First-principles data

compound & space group & system & theory & remark & result \\
\hline
BiFeSc4(001) & C2/c & d_slab = 7.7 Å & r2SCAN+SOC & - & surface energy 1.36 J/m2 \\
Fe3V2S4 & Cm & - & MACE-MPA-0 (machine-learned potential) & - & shear modulus (Hill average) 32.82 GPa; Young's modulus (Hill average) 81.55 GPa; highest zone-centre vibration of the computed cell 318.0 cm⁻¹; energy of mixing from V5S4 and Fe5S4 in the I4/m structure 17.62 meV/atom; Poisson's ratio (Hill average) 0.242; longitudinal speed of sound in a polycrystal 4.273 km/s \\
In2ZnLaMg & I-4m2 & neutral Zn-site vacancy, supercell of 25 atoms & SOGGA & - & density of states within about 0.4 eV of the Fermi level 0.470 states/eV per atom \\
In3AsSb2 & C2/m & - & r2SCAN+D4 & - & density of states within about 0.4 eV of the Fermi level 0.339 states/eV per atom \\
Na5PO4Te & P4/nmm & - & HISS & - & mean electron effective mass 0.39 m_e \\
Fe3RuTa2 & P63/mmc & - & DFT (PBEsol) & - & formation energy -0.26 eV/atom \\
Pd2Pt2Sr2P3(100) & I-4m2 & d_slab = 4.2 Å & r2SCAN+D3(BJ)-ATM & doubtful: it includes the strain energy of another functional's geometry & surface energy 1.38 J/m2 \\
GaFe6Ge & P-6m2 & neutral Fe-site vacancy (site 2 of 2), supercell of 24 atoms & PBEsol+DMFT & - & largest lasting moment of a d shell in the paramagnet 1.535 μB; largest instantaneous moment of a d shell 2.219 μB \\